gas-phase ion-pair formation e⁻ + Ru(Me-amd)2(CO) → Ru(Me-amd)2⁻ + CO⁺ + e⁻, Me-amd: N,N'-dimethylacetamidinato by PBE0-D3(BJ)//ωB97X-D3(BJ) (remark: not checked against measurements; the double hybrid and the other functionals disagree) => thermodynamic energy threshold E_thr at 0 K 15.62 eV
gas-phase dissociative attachment (e + AsO(OH)2 → OH + AsO(OH)⁻) by CCSD(T)//ωB97X-D3(BJ) (remark: not checked against measurements) => thermodynamic energy threshold E_thr at 0 K 0.64 eV
SnI2 + H⁻ channel of DEA to gaseous SnHI2 by r2SCAN-D4//ωB97X-D3(BJ) (remark: not checked against measurements) => thermodynamic energy threshold E_thr at 0 K 0.61 eV
the gas-phase dissociative ionization e⁻ + V(vinyl)Cl3 → VCl3 + C2H3⁺ + 2 e⁻ by r2SCAN-D4//ωB97X-D3(BJ) (remark: not checked against measurements) => thermodynamic energy threshold E_thr at 0 K 11.03 eV
the gas-phase dissociative electron attachment e⁻ + MoCl(CO)2 → Mo(CO)2 + Cl⁻ by r2SCAN-D4//ωB97X-D3(BJ) (remark: not checked against measurements; a ground state's spin is unsure) => thermodynamic energy threshold E_thr at 0 K 0.74 eV
ion-pair process [LiBr]2(g) + e⁻ → LiBr⁺(g) + LiBr⁻(g) + e⁻ by B2GP-PLYP-D3(BJ)//ωB97X-D3(BJ) (remark: not checked against measurements) => thermodynamic energy threshold E_thr at 0 K 10.43 eV
gas-phase dissociative attachment (e + BH2(SiH3) → SiH3 + BH2⁻) by CCSD(T)//ωB97X-D3(BJ) (remark: not checked against measurements; a ground state's spin is unsure) => thermodynamic energy threshold E_thr at 0 K 3.39 eV
electron-impact fragmentation of NbH2 gas into the cation NbH⁺ and the atomic anion H⁻ by PBE0-D3(BJ)//ωB97X-D3(BJ) (remark: not checked against measurements) => thermodynamic energy threshold E_thr at 0 K 9.13 eV
gas-phase dissociative electron attachment e⁻ + NEt3 → CH3CHN(CH2CH3)2⁻ + H, parent molecule: triethylamine by ωB97M-V//ωB97X-D3(BJ) (remark: not checked against measurements) => thermodynamic energy threshold E_thr at 0 K 4.05 eV
the gas-phase dissociative electron attachment e⁻ + SiHBrI → SiHI + Br⁻ by ωB97M-V//ωB97X-D3(BJ) (remark: not checked against measurements) => thermodynamic energy threshold E_thr at 0 K -0.76 eV
the gas-phase dissociative electron attachment e⁻ + Pt(CO) → Pt⁻ + CO by PBE0-D3(BJ)//ωB97X-D3(BJ) (remark: not checked against measurements; includes a large, rough spin-orbit shift) => thermodynamic energy threshold E_thr at 0 K 1.06 eV
process GaF2(NH2)(g) + e⁻ → GaF(NH2)(g) + F⁺(g) + 2e⁻ by B2GP-PLYP-D3(BJ)//ωB97X-D3(BJ) (remark: not checked against measurements) => thermodynamic energy threshold E_thr at 0 K 22.79 eV
MoOCl2⁺ formation from gas-phase MoOCl3 (e⁻ + MoOCl3 → MoOCl2⁺ + Cl + 2e⁻) by B2GP-PLYP-D3(BJ)//ωB97X-D3(BJ) (remark: not checked against measurements) => thermodynamic energy threshold E_thr at 0 K 12.46 eV
gas-phase dissociative ionization e⁻ + Re(NMe2) → Re + NMe2⁺ + 2 e⁻ by CCSD(T)//ωB97X-D3(BJ) (remark: not checked against measurements; a ground state's spin is unsure; the ion is taken intact, though it has a lower isomer) => thermodynamic energy threshold E_thr at 0 K 11.06 eV
the gas-phase dissociative electron attachment e⁻ + IrCl(CO)3 → Ir(CO)3⁻ + Cl by ωB97M-V//ωB97X-D3(BJ) (remark: not checked against measurements) => thermodynamic energy threshold E_thr at 0 K 1.61 eV
ZrCl⁻ formation by electron attachment to gas-phase ZrClI with loss of a neutral iodine atom by B2GP-PLYP-D3(BJ)//ωB97X-D3(BJ) (remark: not checked against measurements; spin-contaminated) => thermodynamic energy threshold E_thr at 0 K 3.01 eV
reaction TiCl(OH)3(g) + e⁻ → TiCl(OH)2(g) + OH⁻(g) by CCSD(T)//ωB97X-D3(BJ) (remark: not checked against measurements; some of this molecule's thresholds have a large triples correction) => thermodynamic energy threshold E_thr at 0 K 2.76 eV
gas-phase ion-pair formation e⁻ + In(NMe2)2 → In(NMe2)⁺ + NMe2⁻ + e⁻ by CCSD(T)//ωB97X-D3(BJ) (remark: not checked against measurements) => thermodynamic energy threshold E_thr at 0 K 7.08 eV
gas-phase dissociative electron attachment e⁻ + MoCl3(PMe3)2 → MoCl2(PMe3)2 + Cl⁻ by B2GP-PLYP-D3(BJ)//ωB97X-D3(BJ) (remark: not checked against measurements; a ground state's spin is unsure) => thermodynamic energy threshold E_thr at 0 K 0.20 eV
VBr3 + Br⁻ channel of DEA to gaseous VBr4 by r2SCAN-D4//ωB97X-D3(BJ) (remark: not checked against measurements) => thermodynamic energy threshold E_thr at 0 K -0.45 eV
TaH2Cl2 + Cl⁻ channel of DEA to gaseous TaH2Cl3 by ωB97M-V//ωB97X-D3(BJ) (remark: not checked against measurements) => thermodynamic energy threshold E_thr at 0 K 0.49 eV
gas-phase dissociative ionization e⁻ + Te(SiMe3)Cl → Te(SiMe3)⁺ + Cl + 2 e⁻ by r2SCAN-D4//ωB97X-D3(BJ) (remark: not checked against measurements) => thermodynamic energy threshold E_thr at 0 K 10.48 eV
the gas-phase dissociative electron attachment e⁻ + ZrCl4(thf) → ZrCl3(thf) + Cl⁻, thf: tetrahydrofuran by PBE0-D3(BJ)//ωB97X-D3(BJ) (remark: not checked against measurements) => thermodynamic energy threshold E_thr at 0 K 1.18 eV
gas-phase dissociative ionization e⁻ + PCl2(NEtMe) → PCl(NEtMe)⁺ + Cl + 2 e⁻ by ωB97M-V//ωB97X-D3(BJ) (remark: not checked against measurements) => thermodynamic energy threshold E_thr at 0 K 10.02 eV
gas-phase dipolar dissociation e⁻ + TaF5(CO) → TaF5⁻ + CO⁺ + e⁻ by B2GP-PLYP-D3(BJ)//ωB97X-D3(BJ) (remark: not checked against measurements) => thermodynamic energy threshold E_thr at 0 K 13.36 eV
process VOF2(g) + e⁻ → VF2(g) + O⁺(g) + 2e⁻ by CCSD(T)//ωB97X-D3(BJ) (remark: not checked against measurements; a large triples correction) => thermodynamic energy threshold E_thr at 0 K 19.61 eV
the gas-phase dissociative ionization e⁻ + CHBr2 → CBr2⁺ + H + 2 e⁻ by B2GP-PLYP-D3(BJ)//ωB97X-D3(BJ) (remark: not checked against measurements) => thermodynamic energy threshold E_thr at 0 K 12.39 eV
SnI3 + Br⁻ channel of DEA to gaseous SnBrI3 by B2GP-PLYP-D3(BJ)//ωB97X-D3(BJ) (remark: not checked against measurements) => thermodynamic energy threshold E_thr at 0 K -0.39 eV
gas-phase dissociative ionization e⁻ + MoCpBr2 → MoCpBr + Br⁺ + 2 e⁻ by r2SCAN-D4//ωB97X-D3(BJ) (remark: not checked against measurements) => thermodynamic energy threshold E_thr at 0 K 15.33 eV
CI2 + H⁻ channel of DEA to gaseous CHI2 by ωB97M-V//ωB97X-D3(BJ) (remark: not checked against measurements) => thermodynamic energy threshold E_thr at 0 K 3.17 eV
gas-phase dissociative ionization e⁻ + EtNH2 → C2H5 + NH2⁺ + 2 e⁻, parent molecule: ethylamine by CCSD(T)//ωB97X-D3(BJ) => thermodynamic energy threshold E_thr at 0 K 14.69 eV
Si(NCO) + H⁻ channel of DEA to gaseous SiH(NCO) by CCSD(T)//ωB97X-D3(BJ) (remark: not checked against measurements) => thermodynamic energy threshold E_thr at 0 K 2.40 eV